Simulation summary

[PBEsol on HSE06 geometries] alpha-quartz SiO2, platinum substituting for silicon (Pt_Si), charge 0, spin 1, about C2 symmetry, nucleus: O with 2 Si at 1.61 to 1.62 Å, 4.22 Å from the atom with the most spin, mean of 2 alike: a_iso(¹⁷O) = -0.23 MHz, ¹⁷O anisotropic hfi parameter (A∥ − a)/2 = -1.94 MHz, ¹⁷O nuclear quadrupole coupling e²Qq/h = -4.52 MHz, net spin within the atom's Voronoi cell = 0.022 electrons